Q: What does optB88-vdW give for monoclinic Cu2VTeS3 [Cm, No. 8] (remark: doubtful: it includes the strain energy of another functional's geometry)?
A: The energy relative to the composition-weighted average of Cu2VS4 and Cu2VTe4 in their P-42m forms is -16.13 meV/atom.